Calculated properties

DFT-r2SCAN gives Sc4Mg3Ag3 (P63/mmc) (remark: the magnetic order is undecided) a magnetic moment of 0.1 μB/atom. DFT-r2SCAN predicts that Sc$_{2}$RhIr$_{4}$AlB$_{2}$ (P4/mbm, #127) has a bulk modulus of 243 GPa. DFT-r2SCAN predicts that Sr$_{2}$WO$_{4}$S (P2/c, #13) has a volume of 19 Å³/atom. r2SCAN+rVV10 gives Cu$_{2}$HgBeO$_{5}$ (P2, #3) a formation energy of -1.0 eV/atom. DFT-r2SCAN gives IrCuZn$_{3}$ (Cmmm, #65) a shear modulus of 58 GPa and a Young's modulus of 155 GPa. DFT-r2SCAN gives Mn$_{2}$Al$_{5}$ (P4/mbm, #127) a formation energy of -0.2 eV/atom. DFT-r2SCAN predicts that Ti$_{3}$RuC (P4/mmm, #123) has a bulk modulus of 206 GPa. DFT-r2SCAN predicts that Yb$_{2}$MoN$_{4}$ (I4/mmm, #139) has a density of 9.23 g/cm³, an energy above competing phases of 232 meV/atom, a cohesive energy of 5.01 eV/atom and a states at Fermi level of 0.52 per eV per atom. DFT-r2SCAN predicts that GeIr$_{2}$O$_{5}$ (Pm, #6) (remark: the magnetic order is undecided) has a largest atomic moment of 0.26 μB, a magnetisation of 0.01 T, a size of the spin polarisation at Fermi level of 1 % and a lead of parallel spins over the best other order of -4 meV per magnetic atom. DFT-r2SCAN gives NbSi (Cmcm, #63) (NSP calculation) a formation energy of -0.6 eV/atom. r2SCAN+rVV10 gives Si$_{3}$As$_{2}$S$_{3}$ (P$\bar{3}$m1, #164) a magnetic moment of 0.0 μB/atom. DFT-r2SCAN gives LiNbCo2B8 (Amm2) a theoretical band gap of 0.0 eV.